According to r²SCAN-D4//PBE0-D3(BJ), the gas-phase reaction AsCl2(NiPr2) → AsCl2 + NiPr2 (remark: not checked against measurements) has a bond dissociation enthalpy at 298 K of 221.4 kJ/mol.
At the ωB97M(2)//PBE0-D3(BJ) level, the gas-phase reaction HfEt(NMe2)3 → Hf(NMe2)3 + Et (remark: not checked against measurements) shows a bond dissociation enthalpy at 298 K of 314.8 kJ/mol.
According to PBE0-D3(BJ), the gas-phase reaction HfCl4(NMe3) → HfCl4 + NMe3 (remark: not checked against measurements) has a bond dissociation enthalpy at 298 K of 95.0 kJ/mol and a reaction entropy at 298 K and 1 bar of 171 J/(mol K).
According to ωB97M-V//PBE0-D3(BJ), the gas-phase reaction AgCl(PH3) → AgCl + PH3 (remark: not checked against measurements) has a bond dissociation enthalpy at 298 K of 120.8 kJ/mol, a Gibbs energy of reaction at 298 K and 1 bar of 79 kJ/mol, a Gibbs energy of reaction at 500 K and 1 bar of 50 kJ/mol and a Gibbs energy of reaction at 700 K and 1 bar of 21 kJ/mol.
According to ωB97M-V//PBE0-D3(BJ), the gas-phase reaction Zr(NMe2) → Zr + NMe2 (remark: not checked against measurements; a ground state's spin is unsure; spin-orbit coupling is treated only roughly) has a bond dissociation enthalpy at 298 K of 328.4 kJ/mol, a Gibbs energy of reaction at 298 K and 1 bar of 289 kJ/mol, a Gibbs energy of reaction at 500 K and 1 bar of 262 kJ/mol and a Gibbs energy of reaction at 700 K and 1 bar of 234 kJ/mol.
According to CCSD(T)//PBE0-D3(BJ), the gas-phase reaction GaBr → Ga + Br (remark: not checked against measurements) has a bond dissociation enthalpy at 298 K of 399.4 kJ/mol.
According to ωB97M-V//PBE0-D3(BJ), the gas-phase reaction HfI4 → HfI3 + I (remark: not checked against measurements) has a bond dissociation enthalpy at 298 K of 336.5 kJ/mol, a Gibbs energy of reaction at 298 K and 1 bar of 292 kJ/mol, a Gibbs energy of reaction at 500 K and 1 bar of 260 kJ/mol and a Gibbs energy of reaction at 700 K and 1 bar of 228 kJ/mol.
At the ωB97M(2)//PBE0-D3(BJ) level, the gas-phase reaction W(vtms)(CO)5 → W(vtms)(CO)4 + CO (vtms: vinyltrimethylsilane) (remark: this method missed its lab check) shows a bond dissociation enthalpy at 298 K of 130.5 kJ/mol.
According to PBE0-D3(BJ), the gas-phase reaction Cu(C5Me5)2 → Cu(C5Me5) + C5Me5 (remark: not checked against measurements; the functionals disagree widely) has a bond dissociation enthalpy at 298 K of 221.6 kJ/mol and a reaction entropy at 298 K and 1 bar of 179 J/(mol K).
According to CCSD(T)//PBE0-D3(BJ), the gas-phase reaction AlMe2(Me-amd) → AlMe(Me-amd) + Me (Me-amd: N,N'-dimethylacetamidinato) (remark: not checked against measurements) has a bond dissociation enthalpy at 298 K of 353.9 kJ/mol.
According to r²SCAN-D4//PBE0-D3(BJ), the gas-phase reaction InCl2(NC4H8) → InCl2 + NC4H8 (NC4H8: pyrrolidino) (remark: not checked against measurements) has a bond dissociation enthalpy at 298 K of 194.4 kJ/mol.
According to r²SCAN-D4//PBE0-D3(BJ), the gas-phase reaction Zr(NH2)2(NMe2)2 → Zr(NH2)(NMe2)2 + NH2 (remark: not checked against measurements) has a bond dissociation enthalpy at 298 K of 390.9 kJ/mol.
At the r²SCAN-D4//PBE0-D3(BJ) level, the gas-phase reaction InH2Me → InHMe + H (remark: not checked against measurements) shows a bond dissociation enthalpy at 298 K of 287.4 kJ/mol.
At the PBE0-D3(BJ) level, the gas-phase reaction GaH2Ph → GaH2 + Ph (remark: not checked against measurements) shows a bond dissociation enthalpy at 298 K of 352.4 kJ/mol and a reaction entropy at 298 K and 1 bar of 166 J/(mol K).
At the PBE0-D3(BJ) level, the gas-phase reaction GeMe2(NH2)2 → GeMe2(NH2) + NH2 (remark: not checked against measurements) shows a bond dissociation enthalpy at 298 K of 352.1 kJ/mol and a reaction entropy at 298 K and 1 bar of 168 J/(mol K).
At the r²SCAN-D4//PBE0-D3(BJ) level, the gas-phase reaction Fe(CO)4(OH2) → Fe(CO)4 + H2O (remark: this method missed its lab check; a ground state's spin is unsure) shows a bond dissociation enthalpy at 298 K of 51.3 kJ/mol.